Simulation summary

Calculations on Ni5 Rh2 Zn1 (space group #69) with r2SCAN yield a volume-specific absorption cross-section σ_abs/V of a small sphere in H₂O (400–700 nm) of 13 μm²/μm³ and a volume-specific absorption cross-section σ_abs/V of a small sphere in H₂O (700–1350 nm) of 2.9 μm²/μm³.
Calculations on Ag1 Ca2 Pt2 (space group #15) with r2SCAN yield a volume-specific absorption cross-section σ_abs/V of a small sphere in H₂O (400–700 nm) of 19 μm²/μm³ and a volume-specific absorption cross-section σ_abs/V of a small sphere in H₂O (700–1350 nm) of 8.4 μm²/μm³.
With r2SCAN, we obtain for Mo1 Pt1 Ta2 (space group #123) a volume-specific absorption cross-section σ_abs/V of a small sphere in H₂O (400–700 nm) of 9.8 μm²/μm³ and a volume-specific absorption cross-section σ_abs/V of a small sphere in H₂O (700–1350 nm) of 4.3 μm²/μm³.
With r2SCAN, we obtain for Cu4 Ga4 Zr3 (space group #71) a volume-specific absorption cross-section σ_abs/V of a small sphere in H₂O (400–700 nm) of 16 μm²/μm³ and a volume-specific absorption cross-section σ_abs/V of a small sphere in H₂O (700–1350 nm) of 5.2 μm²/μm³.